Calculated properties

According to r²SCAN, LiCmP₄O₁₂ (#15) has a formation enthalpy of -2.63 eV per atom.

At the r²SCAN level, SnPbMg₂Li₄ (#115) shows a formation enthalpy of -0.37 eV per atom.

According to r²SCAN, K2UZrO6 (Fm-3m) has a formation enthalpy of -3.12 eV per atom.

According to r2SCAN+rVV10, PuK₂Br₄Cl₂ (#12) has a formation enthalpy of -1.95 eV per atom.

According to r²SCAN, AgZnAl (P3m1) has a formation enthalpy of 0.00 eV per atom.

According to r²SCAN, GaCu₂YSi (#107) has a formation enthalpy of -0.57 eV per atom.

According to r²SCAN, Ti₂BiLiO₆ (#146) has a formation enthalpy of -2.64 eV per atom.

According to r²SCAN, MgScSi (#139) has a formation enthalpy of -0.53 eV per atom.